DFT (r2SCAN) gives a neutral indium vacancy in perovskite BiInO₃ (Pna2₁) a change in net magnetic moment per vacancy of 1 Bohr magnetons. DFT (r2SCAN) predicts that a neutral oxygen vacancy in TiSnO₄ (titanium tin oxide) (P4̄2₁m) has a change in net magnetic moment per vacancy of 0.00 Bohr magnetons. DFT (r2SCAN) predicts that a neutral nitrogen vacancy in Sm₃AgN (samarium silver nitride) (Imma) (remark: 4f moments left out) has a change in net magnetic moment per vacancy of 0.00 Bohr magnetons. DFT (r2SCAN) predicts that a neutral nitrogen vacancy in Nb₃N₂ (niobium nitride) (C2/m) has a change in net magnetic moment per vacancy of 0.00 Bohr magnetons. hybrid DFT (HSE06) gives a neutral O vacancy in clinopyroxene MgGeO3 (C2/c) a change in net magnetic moment per vacancy of 0.00 Bohr magnetons. DFT (r2SCAN) gives a neutral zinc vacancy in ZnBeTe₂ (zinc beryllium telluride) (I4̄2d) a change in net magnetic moment per vacancy of 0.00 Bohr magnetons. r2SCANh gives a neutral nitrogen vacancy in sinoite (Si₂ON₂) a change in net magnetic moment per vacancy of 1 Bohr magnetons. DFT (r2SCAN) gives a neutral platinum vacancy in MoPt₂Si₃ (molybdenum platinum silicide) (Pmc2₁) a change in net magnetic moment per vacancy of 0.00 Bohr magnetons. DFT (r2SCAN) gives a neutral silver vacancy in Ag₂HgGeTe₂S₂ (P1) a change in net magnetic moment per vacancy of 0.00 Bohr magnetons. r2SCAN+rVV10 predicts that a neutral selenium vacancy in Tb₅Se₆ (terbium selenide) (C2/m) (remark: 4f moments left out) has a change in net magnetic moment per vacancy of 0.00 Bohr magnetons. DFT (r2SCAN) predicts that a neutral Zn vacancy in CaAu4Zn2 (I4/mmm) has a change in net magnetic moment per vacancy of 0.00 Bohr magnetons. DFT (r2SCAN) gives a neutral aluminum vacancy in AlZr₄N₃ (aluminum zirconium nitride) (P6₃/mmc) a change in net magnetic moment per vacancy of 0.67 Bohr magnetons. DFT (r2SCAN) gives a neutral selenium vacancy in In₅As₃Se₃ (P31m) a change in net magnetic moment per vacancy of 0.00 Bohr magnetons. DFT (r2SCAN) gives a neutral nitrogen vacancy in UZr₃N₄ (uranium zirconium nitride) (P2/c) a change in net magnetic moment per vacancy of 0.59 Bohr magnetons. DFT (r2SCAN) predicts that a neutral sulfur vacancy in TlCu₂TaS₄ (thallium copper tantalum sulfide) (Ama2) has a change in net magnetic moment per vacancy of 0.00 Bohr magnetons. DFT (r2SCAN) gives a neutral selenium vacancy in Sc₅GeSe₅ (C2/m) a change in net magnetic moment per vacancy of 0.00 Bohr magnetons. r2SCAN+rVV10 gives a neutral silver vacancy in Ag₂HgSnTe₂Se₂ (C2) a change in net magnetic moment per vacancy of 0.00 Bohr magnetons. DFT (r2SCAN) predicts that a neutral oxygen vacancy in CdZn(CO₃)₂ (R3̄) has a change in net magnetic moment per vacancy of 0.00 Bohr magnetons. DFT (r2SCAN) predicts that a neutral oxygen vacancy in LiNdTiO₄ (lithium neodymium titanium oxide) (P4/nmm) (remark: 4f moments left out) has a change in net magnetic moment per vacancy of 0.00 Bohr magnetons. DFT (r2SCAN) predicts that a neutral nickel vacancy in Sc₃Ni₆Sn₅ intermetallic (Immm) has a change in net magnetic moment per vacancy of 0.00 Bohr magnetons. r2SCAN+rVV10 gives a neutral selenium vacancy in GaSiSe (R3̄m) a change in net magnetic moment per vacancy of 0.00 Bohr magnetons. r2SCAN+U predicts that a neutral O vacancy in BaCoO2 (P3121) has a change in net magnetic moment per vacancy of 0.00 Bohr magnetons. r2SCAN+rVV10 gives a neutral Sb vacancy in YSbSe3 (P21/m) a change in net magnetic moment per vacancy of 0.00 Bohr magnetons. DFT (r2SCAN) predicts that a neutral manganese vacancy in MnPt₅Si (manganese platinum silicide) (P4/mmm) has a change in net magnetic moment per vacancy of -4.88 Bohr magnetons.